Computed values

HSE12s predicts that C7H3F2As [P21/m] (at 4 GPa) has a theoretical direct band gap of 2.877 eV.
GGA-PBEsol gives Cd3 Mg1 Se3 Te1 [R3m, no. 160] a theoretical direct band gap of 0.850 eV.
r²SCAN gives hafnium zirconate [Pc, no. 7] a theoretical direct band gap of 4.688 eV.
PBEsol+D3 predicts that C₁₀H₅ClF₂P₂OS [P1̄, no. 2] has a theoretical direct band gap of 1.977 eV.
HSE gives Cd1 O6 Pb3 Zn2 [Cmm2, no. 35] a theoretical direct band gap of 1.982 eV.
PBE0 predicts that Sr6SSe3Te2 [C2/m] has a theoretical direct band gap of 3.501 eV.
DSH gives GeAt2 [P63mc] a theoretical direct band gap of 1.953 eV.
GGA-PBEsol predicts that Ca3 Hf1 O7 Ti1 [I4mm, no. 107] has a theoretical direct band gap of 2.010 eV.
DD-PBE0 gives Br1 Cl1 In2 O2 [Pmm2, no. 25] (using the Tl₂O₂ClBr cell parameters) a theoretical direct band gap of 4.290 eV.
HSE06+D3 gives Hg1 I1 In1 Te1 [P3m1, no. 156] (+1.6% (0001) biaxial strain) a theoretical direct band gap of 1.117 eV, a hole effective mass (harmonic mean over directions) of 0.327 m0, a total energy per atom referenced to zero strain of 2.790 meV/atom and a mean in-plane normal stress in the tension-positive convention of 0.747 GPa.
HLE16 predicts that Ba3 O9 Sc4 [R3̄, no. 148] has a theoretical direct band gap of 3.868 eV.
HSE predicts that H₈NC₃Cl [P2₁/c, no. 14] has a theoretical direct band gap of 7.129 eV and a hole effective mass (harmonic mean over directions) of 3.308 m0.